Crystal & Space group & System & Method & Energy of Mn²⁺'s emission from r2SCAN+U [eV] \\
\hline
orthorhombic K2 Mg1 O2 & Ibam, #72 & - & r2SCAN+U, scaled to measurement & 2.04 \\
monoclinic Cl2 Mg1 O8 & P2$_1$/c, #14 & - & r2SCAN+U, scaled to measurement & 1.98 \\
monoclinic Cd1 O6 P2 & C2/c, #15 & - & r2SCAN+U, scaled to measurement & 2.22 \\
rhombohedral ordered Cd$_{1.5}$Zn$_{1.5}$B$_2$O$_6$ & R3, #146 & ion: Mn2+, site: Cd & r2SCAN+U, scaled to measurement & 1.95 \\
CaSnO3 & Pnma & - & r2SCAN+U, scaled to measurement & 2.01 \\
CsCdPO4 & P63 & - & r2SCAN+U, scaled to measurement & 2.53 \\
orthorhombic Ba1 Cd1 F6 Zn1 & Cmc2$_1$, #36 & ion: Mn2+, site: Cd & r2SCAN+U, scaled to measurement & 2.18 \\
orthorhombic Ca1 Cs1 F7 Zr1 & Cmcm, #63 & ion: Mn2+ & r2SCAN+U, scaled to measurement & 2.29 \\
BiCd2O2(PO4) & P212121 & - & r2SCAN+U, scaled to measurement & 1.70 \\
monoclinic C1 Ca3 N2 S2 & C2/m, #12 & - & r2SCAN+U, scaled to measurement & 2.08 \\
hexagonal Cs1 I3 Mg1 & P6$_3$/mmc, #194 & ion: Mn2+ & r2SCAN+U, scaled to measurement & 1.84 \\
monoclinic Cd1 O5 Se2 & C2/c, #15 & - & r2SCAN+U, scaled to measurement & 1.88 \\
orthorhombic Al1 La1 Mg1 S4 & Ama2, #40 & ion: Mn2+ & r2SCAN+U, scaled to measurement & 1.73 \\
orthorhombic Ba1 Br4 Zn1 & P2$_1$2$_1$2$_1$, #19 & - & r2SCAN+U, scaled to measurement & 2.33 \\
calcite CaCO3 & R-3c & - & r2SCAN+U, scaled to measurement & 1.99 \\
Zn(OH)2 & P-3m1 & - & r2SCAN+U, scaled to measurement & 1.64 \\
orthorhombic Al2 Mg1 S4 & C222$_1$, #20 & ion: Mn2+ & r2SCAN+U, scaled to measurement & 2.39 \\
SrMgF4 & Cmc21 & - & r2SCAN+U, scaled to measurement & 1.95 \\
α-cadmium sulfate & Pmn2$_{1}$, no. 31 & - & r2SCAN+U, scaled to measurement & 2.22 \\
monoclinic Ba1 Cl6 Sr1 Zn1 & P2$_1$, #4 & - & r2SCAN+U, scaled to measurement & 1.82 \\
K2ZnP2O6 & P-421m & - & r2SCAN+U, scaled to measurement & 2.28 \\